rearranged configuration of F-bearing a-HfO2 after F-for-O substitution (1.7 O nm⁻², 2 F per O), 1.20 nm² cell
functional: r²SCAN+rVV10
remark: a rebuilt layer, which a real surface needn't reach; from a provisional projection; one patch of a glass that a learned potential made
mean F-Hf ICOHP for added fluorine bonded to 2 Hf: -4.00 eV
ICOBI_avg (F–Hf) for added F with 2 F–Hf bonds: 0.41